DFT results

Task: estimate the r²SCAN result for Ti₂RuSi (P31m, no. 157) (spin polarization neglected).
Answer: density 6.32 g/cm³, cohesive energy 5.84 eV/atom and states at Fermi level 0.338 per eV per atom

Q: What does r²SCAN give for NbWO₄ (P1̄, no. 2)?
A: The energy of formation is -2.41 eV/atom.

Q: What does r²SCAN give for TiCrSi2 (Immm)?
A: The volume is 13.5 Å³/atom.

Q: What does r²SCAN+U give for ZrV₂O₅ (P2₁/c, no. 14)?
A: The volume is 10.8 Å³/atom.

Task: estimate the r²SCAN+U result for MnSc₂O₄ (Fd3̄m, no. 227).
Answer: calculated band gap 3.50 eV

Task: estimate the PBEsol result for the (001) NaCa₃Mn₈Si₈ surface (P4/mmm, no. 123).
Answer: surface energy 1.26 J/m2

Task: estimate the PET-MAD, harmonic, on a structure that the potential relaxed and DFT didn't result for CoPtGa₂Te₆ (P2₁/m, no. 11).
Answer: lowest optical phonon at Γ (negative if imaginary) by a learned potential 17 cm⁻¹, highest phonon at Γ without the LO shift by a learned potential 241 cm⁻¹, lowest phonon among the waves that double the cell (negative if imaginary) by a learned potential -7 cm⁻¹ and top of the phonon spectrum by a learned potential 241 cm⁻¹

Q: What does r²SCAN give for Sc₂₉Ta₈Ag₃₈Al₅ (I4̄2m, no. 121)?
A: The volume is 19.0 Å³/atom.

Task: estimate the r²SCAN result for Ba₂LaSnTe₂ (P3̄m1, no. 164).
Answer: shear modulus 16 GPa and Young's modulus 42 GPa

Task: estimate the r²SCAN+rVV10 result for YWSbO₇ (P2₁/c, no. 14).
Answer: volume 12.5 Å³/atom

Q: What does r²SCAN+U+rVV10 give for Ga₂TiO₄Se (P1, no. 1)?
A: The net moment is 0.00 μB/atom.

Q: What does r²SCAN+U give for Mg₂CoO₄ (P4₁22, no. 91)?
A: The energy of formation is -2.15 eV/atom.

Task: estimate the r²SCAN result for Ti₅GeSb₂ (I4/mcm, no. 140).
Answer: energy given off on taking up H2 0.94 eV per molecule and mass that the first step takes up as H2 0.24 %

Q: What does r²SCAN give for the (110) VMo surface (Imma, no. 74)?
A: The work function is 3.99 eV.

As measured, NiO (Fm-3m) has a formation enthalpy of -239.7 kJ/mol (298.15 K).
Task: estimate the r²SCAN+U result for NiO (P6₃/mmc, no. 194).
Answer: energy of formation -1.19 eV/atom

Q: What does r²SCAN+rVV10 give for ZrN₂O₅ (P1̄, no. 2)?
A: The density is 3.13 g/cm³, the energy above competing phases is 70 meV/atom and the cohesive energy is 5.22 eV/atom.